At the r2SCAN meta-GGA level, In2Au2Pd3 (C2/m, no. 12) shows a 5p orbital population per In atom (occupied states) of 2.1 and a centre of gravity of the occupied In 5p states with respect to the Fermi energy of -3.93 eV. According to HSE06 hybrid DFT, NaSr2BiO (P4/mmm) has a calculated bandgap of 0.89 eV.